harmonic transition-state theory on optB88-vdW//rev-vdW-DF2 predicts that the reaction Mo(NH)F2* → Mo(NH)F* + F* on Mo/N-terminated β-Mo2N(001) (remark: the same calculation in rev-vdW-DF2 missed its lab check on barriers) has a log10 of the forward rate constant in s⁻¹ (200 °C) of 8.7, a log10 of the forward rate constant in s⁻¹ (300 °C) of 9.4, a log10 of the forward rate constant in s⁻¹ (400 °C) of 9.9 and a log10 of the backward rate constant in s⁻¹ (300 °C, per site at unit coverages) of 8.2.